DFT results

r2SCAN predicts that a dilute Si solute in famatinite Cu3SbS4 [I-42m] (remark: it replaces Sb; with a chemical potential of -0.85 eV for the replaced atom) has a heat of solution from its element of -2.69 eV.
r2SCAN gives the dilute limit of Sn doping in NbP [I41md, tetragonal] (remark: it replaces P; with a chemical potential of -1.6 eV for the replaced atom) a heat of solution from its element of 2.01 eV.
r2SCAN predicts that the dilute limit of S doping in RhTe [P63/mmc, hexagonal] (remark: it replaces Te; with a chemical potential of -0.73 eV for the replaced atom) has a heat of solution from its element of -0.19 eV.
r2SCAN gives the dilute limit of Ga doping in Ni3P-type Ta3Ge (remark: it replaces Ge; with a chemical potential of -1.24 eV for the replaced atom) a heat of solution from its element of -0.76 eV.
r2SCAN predicts that the dilute limit of Rh doping in Fe4Pt [I4/m, tetragonal] (remark: it replaces Pt; with a chemical potential of -0.64 eV for the replaced atom) has a heat of solution from its element of -0.50 eV.
r2SCAN predicts that the dilute limit of Ir doping in Sc2Ru5GaSi2 [P4/mbm, tetragonal] (remark: it replaces Ru; with a chemical potential of -0.24 eV for the replaced atom) has a heat of solution from its element of -0.97 eV.
r2SCAN gives a dilute Y solute in Ti8GeSi7 [P-1] (remark: it replaces Ti; with a chemical potential of -1.33 eV for the replaced atom) a heat of solution from its element of -0.23 eV.
r2SCAN gives a dilute substitutional fluorine impurity at the carbon site in rock-salt TaC [Fm-3m, cubic] (remark: with a chemical potential of -0.36 eV for the replaced atom) a heat of solution from its element of -1.95 eV.
r2SCAN gives the dilute limit of Sr doping in T1-Mo5Si3 (remark: it replaces Mo; with a chemical potential of -0.31 eV for the replaced atom) a heat of solution from its element of 3.77 eV.
r2SCAN predicts that a dilute substitutional yttrium impurity at the hafnium site in epsilon-HfH2 (remark: with a chemical potential of -0.38 eV for the replaced atom) has a heat of solution from its element of -0.81 eV.
r2SCAN gives the dilute limit of Al doping in hexagonal Ni3N (remark: it replaces Ni; with a chemical potential of 0.0 eV for the replaced atom) a heat of solution from its element of -0.88 eV.
r2SCAN gives a dilute substitutional strontium impurity at the vanadium site in rock-salt VN [Fm-3m, cubic] (remark: with a chemical potential of -1.42 eV for the replaced atom) a heat of solution from its element of 2.33 eV.
r2SCAN gives the dilute limit of Te doping in fluorite-type NiSi2 (remark: it replaces Si; with a chemical potential of -0.1 eV for the replaced atom) a heat of solution from its element of 2.83 eV.
r2SCAN gives the dilute limit of Pt doping in chalcopyrite CuInSe2 (remark: it replaces In; with a chemical potential of -1.78 eV for the replaced atom) a heat of solution from its element of 0.55 eV.
r2SCAN gives the dilute limit of Ru doping in tau-MnAl (remark: it replaces Mn; with a chemical potential of -0.49 eV for the replaced atom) a heat of solution from its element of -1.08 eV.
r2SCAN gives a dilute Cu solute in SrAl4 [I4/mmm] (remark: it replaces Al; with a chemical potential of -0.2 eV for the replaced atom) a heat of solution from its element of -0.62 eV.